Computed values

21R-SiC (space group R3m), Se substituting for C (site 1 of 7), 14.3% Se | r²SCAN+rVV10 (remark: doubtful) | net spin magnetic moment per cell 0.247 μ_B | highest spin moment of any atom 0.132 μ_B
SrSnO3 (space group Imma), Ir_Sn, 1/6 substitution | BEEF-vdW | net spin magnetic moment per cell 1 μ_B | highest spin moment of any atom 0.623 μ_B
tetragonal LaVO4 (space group I41/amd), Sr substituting for V, 1 in 6 | PBEsol+U | net spin magnetic moment per cell 3 μ_B | highest spin moment of any atom 0.822 μ_B
CaSiN2 (space group Pna21), C_N (site 1 of 2), 1/16 substitution | r²SCAN+D3(BJ)-ATM | net spin magnetic moment per cell 1 μ_B | highest spin moment of any atom 0.415 μ_B
Ta2O5 (space group Cmmm), Mo_Ta, dopant: Mo, 25% | MGGAC | net spin magnetic moment per cell 1.003 μ_B | highest spin moment of any atom 0.868 μ_B
BiO2 (space group P-1), Cr_Bi (6-fold site), 1/12 substitution | DFT (r2SCAN) | net spin magnetic moment per cell 1 μ_B
AcFBrI, neutral V_Ac in a sheet, 36-atom simulation cell | DFT (PBEsol) | net spin magnetic moment per cell 1 μ_B | highest spin moment of any atom 0.431 μ_B
CsFeI4 (space group P21/c), S substituting for I (site 4 of 4), 1 in 16 | DFT (PBEsol) (remark: not the ground state) | net spin magnetic moment per cell 19 μ_B | highest spin moment of any atom 3.546 μ_B
Ba2LaTaO6 (space group R-3), Sc substituting for Ta, 1 in 4 | r²SCAN+rVV10 | net spin magnetic moment per cell 2 μ_B | highest spin moment of any atom 0.279 μ_B
CsB3H8 (space group Cmcm), neutral Cs vacancy, 72-atom cell | DFT-LDA | net spin magnetic moment per cell 0.980 μ_B | highest spin moment of any atom 0.078 μ_B
MgAl2Se4 (space group I-42m), P_Se, 1/20 substitution | PBEsol+SOC | net spin magnetic moment per cell 0.996 μ_B | highest spin moment of any atom 0.312 μ_B | magnitude of the largest atomic orbital magnetic moment 0.002 μ_B
In4PAs2Sb (space group I-42m), Ti_In, 1/16 substitution | DFT (r2SCAN) | net spin magnetic moment per cell 0.936 μ_B | highest spin moment of any atom 0.800 μ_B
Cs2K2HgSb2 (space group R-3m), Ag substituting for Hg, 1 in 4 | DFT (r2SCAN) | net spin magnetic moment per cell 1 μ_B | highest spin moment of any atom 0.139 μ_B
KCuSe (space group P63/mmc), neutral Cu_Se, 24-atom simulation cell | DFT (PBEsol) (remark: doubtful: the moment doesn't fit the electron count, so bands are partly filled on this k-mesh) | net spin magnetic moment per cell 0.555 μ_B | highest spin moment of any atom 0.056 μ_B
Mg3Cd3S2Se4 (space group P3m1), As_S (next to 4 Mg), 1/8 substitution | DFT (PBEsol) | net spin magnetic moment per cell 1 μ_B | highest spin moment of any atom 0.361 μ_B
TiAu3Zn2 (space group P4/mmm), Mg_Zn, 1/8 substitution | TASK (remark: doubtful) | net spin magnetic moment per cell 5.229 μ_B
Rb2NaScBr6 (space group I4/m), neutral Br vacancy (4-fold site), 30-atom cell | DFT (r2SCAN) | net spin magnetic moment per cell 1 μ_B | highest spin moment of any atom 0.489 μ_B
In8Te2Se3S3 (space group Pm), neutral In_Te (site 2 of 2), 32-atom simulation cell | rVV10 (remark: doubtful) | net spin magnetic moment per cell 0.334 μ_B | highest spin moment of any atom 0.028 μ_B
SnGeSe2 (space group Pmn21), Al_Sn, dopant: Al, 25% | DFT-LDA | net spin magnetic moment per cell 0.931 μ_B | highest spin moment of any atom 0.146 μ_B
NaYIn2I6 (space group R3), neutral V_I (site 1 of 2), 30-atom simulation cell | optB88-vdW | net spin magnetic moment per cell 1 μ_B | highest spin moment of any atom 0.346 μ_B
thoreaulite (Ta2SnO6), Cr_Ta, 1/8 substitution | DFT (r2SCAN) | net spin magnetic moment per cell 1 μ_B
Ca2AlGeP (space group P21/m), neutral V_Al, 30-atom simulation cell | r²SCAN+D3(BJ)-ATM (remark: doubtful: the moment doesn't fit the electron count, so bands are partly filled on this k-mesh) | net spin magnetic moment per cell 0.557 μ_B | highest spin moment of any atom 0.181 μ_B
V3CoGaSe8 (space group R3m), P substituting for Se (next to 1 Ga and 3 V), 1 in 16 | MS-PBEl | net spin magnetic moment per cell 9 μ_B | highest spin moment of any atom 1.428 μ_B
MgVO2 (space group I41/amd), Na_Mg, 1/8 substitution | hybrid DFT (HSE06) | net spin magnetic moment per cell 1 μ_B | highest spin moment of any atom 2.584 μ_B
YAlGeO5 (space group Pbam), In_Ge, 1/4 substitution | DFT (r2SCAN) | net spin magnetic moment per cell 1 μ_B | highest spin moment of any atom 0.159 μ_B
Li4NbFe3O12 (space group P2), Mn_Fe (site 2 of 3), 1/6 substitution | DFT (PBEsol) (remark: not the ground state) | net spin magnetic moment per cell 17 μ_B | highest spin moment of any atom 2.141 μ_B
LiNbO3-type ZnGeO3 (space group R3c), Nb_Ge, 1/8 substitution | DFT (PBEsol) (remark: doubtful) | net spin magnetic moment per cell 0.481 μ_B | highest spin moment of any atom 0.196 μ_B
Ba2SrB2O6 (space group R-3m), Y_Sr, 1/4 substitution | hybrid DFT (HSE06) (remark: doubtful) | net spin magnetic moment per cell 0.000 μ_B | highest spin moment of any atom 0.000 μ_B
W2MoSe2Te4 (space group P-6m2), Nb_Mo, 1/4 substitution | rVV10 (remark: doubtful) | net spin magnetic moment per cell 0.100 μ_B | highest spin moment of any atom 0.022 μ_B
Bi3InS6 (space group Cmc21), P_S (site 1 of 4), 1/24 substitution | r²SCAN+D3(BJ) | net spin magnetic moment per cell 1 μ_B | highest spin moment of any atom 0.416 μ_B
Pb8S5Se3 (space group P2/m), P_Se (site 1 of 2), 1/6 substitution | DFT (r2SCAN) (remark: doubtful) | net spin magnetic moment per cell 0.333 μ_B | highest spin moment of any atom 0.102 μ_B
HfSn2S6, Bi_Sn in a sheet, 1/8 substitution | hybrid DFT (HSE06) (remark: doubtful) | net spin magnetic moment per cell 1 μ_B